Computed values

a-Al2O3 with OH coverage of 7.2 nm⁻², I atom (bonded to Hf; one of 3 alike) of intact adsorbed HfI4, adsorption density 0.90 nm⁻²; r2SCAN+rVV10 (remark: one small patch, and a learned potential made the glass; the surface is metastable, as it has a lower form; a bond of the surface opens); I-Hf bond distance: 2.80 Å; vertical offset Δz from the highest non-H atom of the pre-adsorption surface: 2.9 Å